Computed values

SrCaPt2Cd in Imm2, (010) surface, 5.8 Å film
functional: PBEsol
WF: 3.51 eV